Calculated properties

EAM (force field) gives tetragonal TiNiCu (I4mm, No. 107) (remark: doubtful: it relaxed to a cell whose proportions differ from the given one's by over 8%) a lowest optical phonon at the zone centre (negative if imaginary) of 208.8 cm⁻¹.

PBEsol gives cubic HfPdZn₂ (F-43m, No. 216) a lowest optical phonon at the zone centre (negative if imaginary) of 126.6 cm⁻¹.

HSE06 gives cubic MgNiCuZn (F-43m, No. 216) a lowest optical phonon at the zone centre (negative if imaginary) of 127.2 cm⁻¹.

PET-OMAD-S (machine-learned potential) predicts that tetragonal PbGeO₄ (P-42₁m, No. 113) has a lowest optical phonon at the zone centre (negative if imaginary) of 82.74 cm⁻¹.

r²SCAN+D3(BJ) gives rhombohedral K₃Ag₃As₂ (R-3m, No. 166) a lowest optical phonon at the zone centre (negative if imaginary) of 64.99 cm⁻¹, a mean electronic relative permittivity of 7.494 and a long-wavelength refractive index (mean over directions) of 2.737.

r²SCAN gives tetragonal AgCuIn (I4mm, No. 107) (-4.5% equibiaxial strain in (100)) a lowest optical phonon at the zone centre (negative if imaginary) of 99.81 cm⁻¹.

r²SCAN+D3(BJ) gives orthorhombic SnCl₃Br (Pmn2₁, No. 31) (P = 4.5 GPa) a lowest optical phonon at the zone centre (negative if imaginary) of 44.94 cm⁻¹.

HISS gives SbSO (I4/mmm) (-1% uniaxial strain along [110]) a lowest optical phonon at the zone centre (negative if imaginary) of -135.1 cm⁻¹.